First-principles data

low-cristobalite SiO₂(101) carrying 4.9 single (Q³) SiOH groups per 100 Å², reaction O-H* + Al(iBu)3 → O-Al(iBu)2* + isobutane (first ligand exchange), 1.63 nm² surface cell
functional: rev-vdW-DF2//r²SCAN+rVV10
remark: r2SCAN+rVV10 missed its lab check on barriers
E_a (from the adsorbed state): 0.49 eV
E_TS relative to the separated reactants: -0.77 eV
reverse barrier height measured from the adsorbed product state: 1.99 eV
overall energy barrier including desorption (largest rise from any state to a subsequent one): 0.49 eV